Simulation summary

With r²SCAN, we obtain for a (01-12) slab of trigonal RbK2TbV2O8 [P-3m1] (O termination above KO, from the bulk band edges) (remark: 4f levels left out) an ionization energy of 6.74 eV.